Computed values

r2SCAN predicts that TaNb₃Mn₈ in No. 1 has a μ_0M of 0.033 T and a spin polarisation at the Fermi level of 24 %.
r2SCAN gives Hf₃NbMn₄ in No. 47 a μ_0M of 0.54 T and a spin polarisation at the Fermi level of -26 %.
r2SCAN predicts that ZrMnCu₄ in No. 216 has a μ_0M of 0.55 T and a spin polarisation at the Fermi level of -16 %.
r²SCAN+U gives Sr₂NpMoO₆ in No. 14 a μ_0M of 0.41 T.
r²SCAN+rVV10 predicts that Ba₂EuI₆ in No. 189 has a μ_0M of 0.23 T.
r2SCAN predicts that Ce2(CN2)3 in C2/m has a μ_0M of 0.15 T.
r2SCAN gives VRh₂Pt₈ in No. 12 a μ_0M of 0.10 T and a spin polarisation at the Fermi level of -13 %.
r²SCAN+U gives YCr₂MoO₆ in No. 146 a μ_0M of 0.31 T.
r2SCAN gives Ba₃Sr₂Ag₃ in No. 63 a μ_0M of 0.026 T and a spin polarisation at the Fermi level of 14 %.
r2SCAN gives Sc₅CoCu₂ in No. 55 a μ_0M of 0.007 T and a spin polarisation at the Fermi level of 5 %.
r2SCAN predicts that Zr₃NbMn₈ in No. 8 has a μ_0M of 0.30 T and a spin polarisation at the Fermi level of 37 %.
r2SCAN gives Sr₄MgTi₃O₁₂ in No. 229 a μ_0M of 0.096 T and a spin polarisation at the Fermi level of -92 %.